Q: What does RPA@r²SCAN give for cubic ZrSi (zirconium monosilicide) in F4̄3m?
A: The energy difference ΔE with respect to the Cmcm phase is 1422 meV per atom.

Q: What does LDA+U give for wolframite-type MgMoO4 in P2/c (remark: doubtful: it includes the strain energy of another functional's geometry)?
A: The energy difference ΔE with respect to the Cmcm phase is -94.73 meV per atom.

Task: estimate the HSE06 result for cubic NbSi in Fm3̄m (remark: doubtful: it includes the strain energy of another functional's geometry).
Answer: energy difference ΔE with respect to the Cmcm phase 391.6 meV per atom